First-principles data

When monoclinic AlH$_4$Li (space group P2$_1$/c) is calculated with r²SCAN, the energy required to liberate one H$_2$ molecule is 0.23 eV per molecule and the mass loss as H$_2$ in the first decomposition step is 5.31 %.